DFT results

r2SCAN+rVV10 predicts that a 5-atom Mo cluster on bare AlN(10-10) (unreacted with the surface) (remark: this method missed its lab check; a larger cell may hold a lower, longer shape) has an energy of the heaped or upright form less the flat-lying form of 1.16 eV.